{"compound": "PdZn5", "space_group": "P-62m", "system": "(10-10) facet, 4.1 Å film", "method": "DFT (r2SCAN)", "surface energy [J/m2]": 1.17}
{"compound": "BaNpP2O8", "space_group": "C2/c", "system": "V(O)⁰ (site 3 of 4), 48-atom cell, from the pure elements", "method": "MACE-MPA-0 (machine-learned potential)", "E_form [eV]": 4.72}
{"compound": "ordered In0.6Ga0.4Te", "space_group": "I4/mmm", "system": "(110) facet, 9.1 Å film", "method": "PET-OMat-S (machine-learned potential)", "surface energy [J/m2]": 0.13}
{"compound": "4H-Ge", "space_group": "P63/mmc", "system": "(10-11) facet, 10.9 Å film, hydrogen-capped", "method": "WC", "ionisation energy [eV]": 4.28}
{"compound": "MgPtAgGa", "space_group": "F-43m", "system": "(110) facet, 4.5 Å film", "method": "hybrid DFT (HSE06)", "remark": "doubtful", "DOS near E_F (about ±0.2 eV) [states/eV per atom]": 0.410}
{"compound": "PbMn2I6", "space_group": "C2/m", "system": "sheet, 2 layers", "method": "HSE12s", "calculated band gap E_g [eV]": 3.62}
{"compound": "HfSn4S3Se7", "space_group": "P3m1", "system": "Bi substituting for Sn (site 3 of 4), 1 in 12", "method": "r2SCAN+rVV10", "a-axis length [angstrom]": 3.774, "cell length c [angstrom]": 30.78, "average nearest-neighbor distance at the 6-coordinate dopant site [angstrom]": 2.792, "change in average atomic volume [%]": 0.861}
{"compound": "MnIr2Al3", "space_group": "P4/mmm", "system": "Pb substituting for Al (8-fold site), 1 in 12", "method": "DFT (r2SCAN)", "DOS near E_F (about ±0.4 eV) [states/eV per atom]": 0.298, "degree of spin polarisation around E_F [%]": -26.88, "total spin moment m_s of the cell [μ_B]": 11.26, "maximum local spin moment [μ_B]": 3.089}
{"compound": "Mg3CdZn3O7", "space_group": "Cm", "system": "Cd(Mg)⁰ (site 1 of 3), 28-atom cell, from the pure elements", "method": "DFT (PBEsol)", "E_form [eV]": 3.43}
{"compound": "Cs2NaTlF6", "space_group": "Fm-3m", "system": "Si(Tl), 1 in 4", "method": "DFT-LDA", "remark": "doubtful: it includes the strain energy of another functional's geometry", "substitutional energy [eV]": -5.72}
{"compound": "Ga3As2Sb", "space_group": "Cmc21", "system": "(110) facet, 12.1 Å film", "method": "r2SCAN+rVV10", "ionisation energy [eV]": 5.06}
{"compound": "MgZn2S2Te", "space_group": "Imm2", "system": "(100) facet, 10.0 Å film", "method": "DFT-LDA", "remark": "doubtful: it includes the strain energy of another functional's geometry", "surface energy [J/m2]": 0.49}